Pd8GaGe2 in Immm by r2SCAN → lattice constant a 4.013 Å, lattice constant b 7.069 Å, lattice constant c 11.66 Å, density 10.70 g/cm³, mean distance to the nearest neighbour 2.559 Å, shortest distance between two atoms 2.549 Å
BaAu4Bi in F-43m, Sr-for-Ba substitution, 12.5% Sr doping by r2SCAN → lattice constant a 8.198 Å, mean distance from the doped site to its 16 nearest neighbours 3.370 Å, change in volume per atom -0.607 %
chalcopyrite ZnGeAs2, Bi-for-Ge substitution, sublattice concentration 1/8 by r2SCAN → lattice constant a 5.718 Å, lattice constant c 11.34 Å, mean distance from the doped site to its 4 nearest neighbours 2.747 Å, change in volume per atom 2.852 %
Sr3TiAl2O9 in P-3m1 by r2SCAN → lattice constant a 5.419 Å, lattice constant c 6.647 Å
Ti2Ag in I4/mmm, Cd-for-Ti substitution, 10% Cd doping by r2SCAN → lattice constant a 2.929 Å, lattice constant c 12.07 Å, mean distance from the doped site to its 12 nearest neighbours 2.902 Å, change in volume per atom 1.057 %
CdGa4P4S in Cm by HSE06 → lattice constant a 6.739 Å, lattice constant b 3.892 Å, lattice constant c 16.32 Å, density 4.287 g/cm³, mean distance to the nearest neighbour 2.371 Å, mean distance from S to its 4 nearest neighbours 2.479 Å
Mo2CrMn3 in R-3m, vanadium-for-Mo substitution, sublattice concentration 1/8 by r2SCAN (remark: doubtful) → lattice constant a 4.888 Å, lattice constant c 11.43 Å, mean distance from the doped site to its 16 nearest neighbours 2.840 Å, change in volume per atom 6.619 %
BaPbHf2O6 in Amm2 by HSE06 → lattice constant a 8.311 Å, lattice constant b 5.870 Å, lattice constant c 5.931 Å
MgMo2Ni3 in P4/mmm by r2SCAN → lattice constant a 2.674 Å, lattice constant c 10.97 Å, density 8.299 g/cm³, mean distance to the nearest neighbour 2.612 Å, mean distance from Ni to its 12 nearest neighbours 2.645 Å
La3PdSn3Ge2 in P31m by r2SCAN → lattice constant a 7.734 Å, lattice constant c 4.443 Å
TaSn2S4Se2 in P-3m1 by r2SCAN+D3(BJ) → lattice constant a 3.618 Å, lattice constant c 18.12 Å
α-As2Te3 in C2/m, Pt-for-As substitution (6-fold site), sublattice concentration 1/12 by r2SCAN+D3(BJ) → lattice constant a 14.39 Å, lattice constant b 4.017 Å, lattice constant c 9.944 Å, mean distance from the doped site to its 6 nearest neighbours 2.718 Å, change in volume per atom -2.124 %
Ta2WMoS8 in P3m1 by r2SCAN+rVV10 → lattice constant a 3.249 Å, lattice constant c 24.70 Å
Zr5Pb3O in P6_3/mcm by PBEsol → lattice constant a 8.483 Å, lattice constant c 5.773 Å
NaCl-type SrO by r2SCAN → lattice constant a 5.169 Å [experimental value: a = 5.162 Å (NaCl type, 298 K)]
Mo2Ru5Cu in Amm2 by r2SCAN → lattice constant a 4.312 Å, lattice constant b 5.455 Å, lattice constant c 9.352 Å, density 11.49 g/cm³, mean distance to the nearest neighbour 2.651 Å, mean distance from Mo to its 12 nearest neighbours 2.694 Å
MgGd3O in R-3m, Cu-for-Mg substitution, sublattice concentration 1/6 by PBEsol → lattice constant a 6.773 Å, lattice constant c 8.315 Å, mean distance from the doped site to its 12 nearest neighbours 3.354 Å, change in volume per atom -1.418 %
gamma-TeO2, As-for-O substitution (next to 1 Te), sublattice concentration 1/16 by HSE06 → lattice constant a 4.572 Å, lattice constant b 5.079 Å, lattice constant c 9.156 Å, mean distance from the doped site to its nearest neighbour 2.556 Å, change in volume per atom 7.583 %
Pt2Bi3Te in P-3, Pd-for-Pt substitution (next to 6 Bi), sublattice concentration 1/12 by r2SCAN → lattice constant a 8.161 Å, lattice constant c 5.628 Å, mean distance from the doped site to its 6 nearest neighbours 2.745 Å, change in volume per atom 0.026 %
CsGaSe2 in C2/c, As-for-Se substitution, sublattice concentration 1/16 by HSE06 → lattice constant a 7.923 Å, lattice constant b 12.78 Å, lattice constant c 6.209 Å, mean distance from the doped site to its 2 nearest neighbours 2.458 Å, change in volume per atom 0.253 %
VNi in Pnma, Co substituting for Ni (11-fold site), 1 in 16 by r2SCAN → lattice constant a 9.552 Å, lattice constant b 3.936 Å, lattice constant c 4.995 Å, mean distance from the doped site to its 11 nearest neighbours 2.509 Å, change in volume per atom -0.138 %
Ca2AgO6At in R3, Se-for-At substitution, sublattice concentration 1/4 by r2SCAN → lattice constant a 5.729 Å, lattice constant c 14.51 Å, mean distance from the doped site to its 6 nearest neighbours 1.825 Å, change in volume per atom -4.095 %
Zr2Cu2P3 in P-1, O-for-P substitution (next to 4 Cu and 3 Zr), sublattice concentration 1/12 by r2SCAN → lattice constant a 3.630 Å, lattice constant b 6.926 Å, lattice constant c 9.369 Å, mean distance from the doped site to its 7 nearest neighbours 2.552 Å, change in volume per atom -0.668 %
MgBeZn2Te4 in P3m1 by r2SCAN → lattice constant a 4.284 Å, lattice constant c 14.27 Å